{"compound": "RbAlSbH", "space_group": "R3m, #160", "method": "DFT-r2SCAN", "electron effective mass [m_0]": 0.40}
{"compound": "Ga4BAs5", "space_group": "I-4m2", "system": "-1% uniaxial strain along [100]", "method": "CHGNet 0.3.0 (machine-learned potential)", "remark": "without LO-TO splitting", "highest Γ-point phonon frequency [cm^-1]": 495}